Compound	Symmetry	Functional	Remark	ω_max(Γ) [cm-1]
Ca6IrSr2	Fm-3m	GGA-PBEsol	without LO-TO splitting	215
Co2Ge3O8	C2/m	GGA-PBEsol	without LO-TO splitting	704
Ir4Nb5Rh	P4/mmm	PET-MAD-S 1.6 (machine-learned potential)	without LO-TO splitting	256
Cu2Ru3TaTi4	R3m	PET-OMAD-S (machine-learned potential)	without LO-TO splitting	252
Pt4NiAg	P4/mmm	EAM (force field)	without LO-TO splitting	230
Mo5Ta4Ti	P4/mmm	PET-OMAD-S (machine-learned potential)	without LO-TO splitting	264
AgBaTe3V	P21/m	PET-OMat-S (machine-learned potential)	without LO-TO splitting	192
Al2As4Ba2Mg	C2/m	MACE-MPA-0 (machine-learned potential)	without LO-TO splitting	331